Calculations on the Vac_O[0] defect in Li₂FeAlO₄ in C222₁ (oxygen-rich environment) with r2SCAN+U yield a ΔE_f of 5.50 eV. Calculations on the Mgᵢ defect in CdZn₄Te₄Se in Imm2 with r2SCAN+rVV10 (remark: with one Zn atom pushed out of its site) yield an intercalation voltage for one added Mg atom of -0.62 V and a ΔV_rel(Mg_i) of 24.9 Å3. With r²SCAN, we obtain for a (001) slab of Ba₆Mg₇F₂₆ in Immm a surface energy per unit area of 0.69 J/m2. With r2SCAN+U, we obtain for AlPO₄ in Pnma a bulk modulus B_0 of 95 GPa. When AlPO4 (berlinite, P3121) is measured, the bulk modulus is 36 GPa (single crystal, isothermal, pressure derivative assumed 4, static compression).